{"formula": "Ni at the coincidence interface of Cu(111) with bcc Ta(110)", "case": "one solute atom per 0.78 nm², matched at 14:10 surface cells, rotated by 10.2°, Ta strained by 3.1% and -2.7%", "xc": "RPBE", "remark": "not checked against measurements; an idealized interface, with no sites tried inside the Ta", "solute binding energy at the most stable site relative to a substitutional site in bulk Cu, negative if bound [eV]": -0.27}
{"formula": "amorphous phase of In-Ga-Zn-O with 2:1:3 cation stoichiometry", "case": "In atom (bonded to 6 O; 3.52 Å from the defect) at an O vacancy (charge 0; the missing O was bonded to 2 In and 1 Zn; nearest metals Zn at 1.7 Å, In at 1.9 Å, In at 2.1 Å, In at 3.3 Å and Zn at 3.5 Å)", "xc": "HSE06 on r²SCAN geometries", "remark": "such values missed their lab check, which had only other elements; a learned potential made the glass; it may ionize in a larger cell", "QCC C_Q for In-115 [MHz]": 150}
{"formula": "aqueous half-reaction [SbOF2(OH)3]²⁻ + 2 H⁺ + 2 e⁻ ⇌ [SbF2(OH)3]²⁻ + H2O", "xc": "PBE0-D3(BJ)/SMD//B3LYP-D4 with 12 explicit outer waters", "remark": "the method's mean absolute error on like measurements is 0.19 V; a species often fell apart among outer waters", "standard electrode potential vs SHE [V]": 0.54}
{"formula": "amorphous phase of In-Ga-Zn-O with 4:2:3 cation stoichiometry", "case": "O atom (bonded to 3 In and 1 Zn; 3.75 Å from the defect) at interstitial H (charge -1; as H on metal; nearest metals In at 1.8 Å, Zn at 1.8 Å, Ga at 2.8 Å, In at 2.9 Å and Zn at 3.0 Å)", "xc": "LAK on r²SCAN geometries", "remark": "such values missed their lab check; a learned potential made the glass; usually not the lowest form at this charge", "¹⁷O NMR quadrupolar coupling parameter C_Q [MHz]": -2.53}
{"formula": "bare Co(0001)", "case": "bis(ethylcyclopentadienyl)ruthenium adsorbed on a full inhibitor layer of aniline (bound by aniline → C6H6N* + ½ H2; 2.0 per nm²), 1.47 nm² cell, gas at 10 Pa", "xc": "transition-state theory on rev-vdW-DF2//r²SCAN+rVV10", "remark": "not checked against measurements; the inhibitors move aside, over an unknown barrier; with estimated vibrations", "common logarithm of the fraction of sites occupied by the intact molecule at equilibrium at 250 °C, disregarding reactions": -5.6}
{"formula": "epitaxial Cu strained to the in-plane lattice of Al(100)", "case": "θ = 2 ML", "xc": "r²SCAN+rVV10", "work function, φ [eV]": 4.38, "shortest interfacial bond length to substrate Al [Å]": 2.55, "top-layer spin magnetic moment per atom (Hirshfeld, absolute value) [μ_B]": 0.00, "d-band center of the top layer relative to the Fermi level [eV]": -2.33}
{"formula": "zincblende indium phosphide", "sg": "F4̄3m, #216", "case": "substitutional bismuth impurity at the phosphorus site", "xc": "DD-RSH-CAM", "nearest-neighbour Bi–In distance, charge state +1 [Å]": 2.77, "off-center distance of the Bi dopant, charge state +1 [Å]": 0.03, "nearest-neighbour Bi–In distance, charge state 0 [Å]": 2.75, "off-center distance of the Bi dopant, charge state 0 [Å]": 0.01}
{"formula": "SiH₃Br adsorbate on the Si termination of hexagonal MoSi₂(101̄1)", "xc": "detailed balance with unit sticking on r²SCAN+rVV10//rev-vdW-DF2", "remark": "the same calculation in rev-vdW-DF2 missed its lab check on binding energies", "log₁₀ of the desorption rate coefficient in s⁻¹ at 200 °C": 11.7, "log₁₀ of the desorption rate coefficient in s⁻¹ at 300 °C": 12.2, "log₁₀ of the desorption rate coefficient in s⁻¹ at 400 °C": 12.5}
{"formula": "gaseous ZnMe2(NCMe)⁺", "case": "doublet, cation of: (acetonitrile)dimethylzinc", "xc": "ωB97X-D3(BJ)", "Hirshfeld charge on Zn [e]": 0.58, "least positive Hirshfeld charge on one methyl ligand [e]": -0.07, "most positive methyl ligand charge (Hirshfeld) [e]": 0.15, "Hirshfeld charge on the acetonitrile ligand [e]": 0.34, "Zn Hirshfeld spin population": 0.13, "lowest net spin Nα − Nβ on one Me ligand (Hirshfeld partitioning)": 0.18}
{"formula": "elementary step CCHCCHC* + * → CCHC* + CHC* on Ru(0001)", "xc": "optB88-vdW//rev-vdW-DF2", "remark": "the same calculation in rev-vdW-DF2 missed its lab check", "activation barrier relative to the adsorbed reactant [eV]": 1.19}
{"formula": "the gas-phase ion-pair formation e⁻ + W(CO)5(CNMe) → W(CO)5⁺ + CNMe⁻ (as loosely held pieces) + e⁻", "case": "CNMe: methyl isocyanide", "xc": "PBE0-D3(BJ)//ωB97X-D3(BJ)", "remark": "not checked against measurements", "minimum energy thermochemically required for the reaction at 0 K [eV]": 10.94}
{"formula": "*CH₂C(O)CHCHCHC → *CH₂C(O)CCHCHC + *H over Rh(211)", "xc": "harmonic transition-state theory on r²SCAN+rVV10//rev-vdW-DF2", "remark": "the same calculation in rev-vdW-DF2 missed its lab check on barriers; the slab's lower magnetic state isn't used", "lg(k_fwd/s⁻¹) at 200 °C": 5.4, "lg(k_fwd/s⁻¹) at 300 °C": 6.8, "lg(k_fwd/s⁻¹) at 400 °C": 7.8, "log10(k_rev/s⁻¹) at 300 °C, per site at unit coverages": 3.1}